PBE+U run on SrCa2Fe2O5 (Immm) finished: length of lattice vector a = 3.386 Å, b lattice parameter = 3.947 Å, unit cell dimension c = 20.61 Å